Simulation summary

## R32 Ni3Se2(10-11) on Pm-3m BaSnO3(100)
r2SCAN+rVV10 results
remark: this method failed a lab check: work of separation
separation work: 0.976 J/m²

## cubic KCl(100) covered by cubic Pd₁₃Te₃(100)
r2SCAN+rVV10 with HSE06 band edges results
remark: this method failed a lab check: a barrier's change between two metals on one substrate
Ec − EF at the interface: 2.45 eV
EF − Ev at the interface: 4.15 eV

## Fm-3m Ag(111) on Fd-3m La2Hf2O7(110)
r2SCAN+rVV10 results
shortest nearest-neighbour distance across the interface: 2.28 angstrom
interface dipole potential step ΔV: 1.13 eV

## P63/mmc Cr2AlC(0001) on I-43d Bi4Ge3O12(100)
r2SCAN+rVV10 results
remark: this method failed a lab check: work of separation
separation work: 2.62 J/m²

## antifluorite K₂S(110)/orthorhombic CsS(101) junction, fit 2
r2SCAN+rVV10 results
separation work: 0.379 J/m²
shortest nearest-neighbour distance across the interface: 3.18 angstrom
interface dipole potential step ΔV: 1.02 eV

## Fm-3m CaSe(100) on Pmc21 ScAlN2(110) [wurtzite (10-10)]
r2SCAN+rVV10 with HSE06 band edges results
VBO (film relative to the substrate): 0.852 eV
CBO (film relative to the substrate): -0.511 eV

## cubic Nb₃Sn(110)/cubic BeSe(110) junction
r2SCAN+rVV10 results
remark: this method failed a lab check: work of separation
separation work: 2.25 J/m²

## Ge/Si0.1875Ge0.8125 on Ge(001)
HSE06 with spin–orbit coupling results
CBO (second layer relative to the first layer): -0.00922 eV
VBO (first layer relative to the second layer): 0.117 eV
calculated bandgap of the first layer: 0.716 eV
calculated bandgap of the second layer: 0.824 eV

## Sc₂NbWC₃H [No. 160]
DFT (r2SCAN) results
exothermicity of the reaction with Mg(s): 0.00 eV per Mg atom
mass of Mg taken up in step 1 relative to initial sample mass: 0.0 %

## Fm-3m CoSi2(111) on Fd-3m C(111)
r2SCAN+rVV10 results
shortest nearest-neighbour distance across the interface: 1.89 angstrom

## AlGaN (12.5% Al)/InGaN (37.5% In) interface on In₀.₁₂₅Ga₀.₈₇₅N(10−10)
HSE06 with spin–orbit coupling results
CBO (second layer relative to the first layer): -0.881 eV
calculated bandgap of the first layer: 3.17 eV
calculated bandgap of the second layer: 1.98 eV

## hexagonal MoSe₂(0001)/rhombohedral Ba₃As₂O₈(0001) junction
r2SCAN+rVV10 results
separation work: 0.324 J/m²
shortest nearest-neighbour distance across the interface: 3.60 angstrom
interface dipole potential step ΔV: 0.359 eV